Simulation summary

r2SCAN+rVV10 predicts that C₁₃H₁₀N₂O₈ (space group P-1, No. 2) has a mean net atomic charge of C from Bader analysis of 0.67 e, a mean net atomic charge of H from Bader analysis of 0.39 e, a mean net atomic charge of O from Bader analysis of -1.24 e and a mean net atomic charge of N from Bader analysis of -1.35 e.